Calculated properties

Task: estimate the r2SCAN+rVV10 result for GeO₃Pb in P2₁/c, no. 14.
Answer: net spin moment 0.00 μB/atom

Task: estimate the PBE result for the H₃CO–Si–Si(O)–Cl surface dimer under +1% strain.
Answer: energy cost of strain and steric crowding 0.98 eV per dimer and IE 4.70 eV

Q: What does HSE06, with the vacuum from r2SCAN+rVV10 give for chalcopyrite BCuSe₂ (110) in I4̄2d, no. 122?
A: The IP (HSE06) is 5.37 eV and the EA (HSE06, most stable surface) is 3.01 eV.

Q: What does PBE give for InLa₂Ni₂ (041) in Cmmm, no. 65 (no spin)?
A: The E_vac − E_F is 2.96 eV.

Task: estimate the r2SCAN (on a learned potential's structures, which DFT didn't relax again where its forces were small, with any size correction from that potential's own relaxations) result for AlB₃O₇Sr in Cmme, no. 67 (ion: Cu, by: interstitial, directions: 1).
Answer: activation energy for interstitial copper hopping 0.86 eV

Q: What does r2SCAN+rVV10 give for a neutral Se vacancy (V_Se) in antimonselite (Sb₂Se₃)?
A: The vacancy-induced change in total magnetic moment is 0.00 μB.

Q: What does r2SCAN give for the (001) surface of La3Mg4Ge4 in Immm?
A: The γ_surf is 0.92 J/m^2.

Task: estimate the vdW-DF-cx result for RhTeBr in R-3m.
Answer: atomic volume 24.0 Å³ per atom

Q: What does evGW0 from PBE give for Ag2MgF4 in I4/mmm?
A: The minimum vertical QP gap in eigenvalue-only self-consistent GW with fixed W (evGW0) is 5.22 eV.

Task: estimate the r2SCAN result for Al₂Co₂O₇Zn in R3m, no. 160.
Answer: atomic volume 9.3 Å³ per atom

Task: estimate the r2SCAN result for CaMg₂N₂ in P3̄m1, no. 164.
Answer: ρ 2.97 g/cm^3, ΔE vs. competing phases -48 meV/atom and cohesive energy 4.00 eV/atom

Task: estimate the r2SCAN result for Al₄Re₅Si₆ in I4, no. 79.
Answer: ρ 10.03 g/cm^3, ΔE vs. competing phases 44 meV/atom, cohesive energy 5.74 eV/atom and N(E_F) 0.15 per eV per atom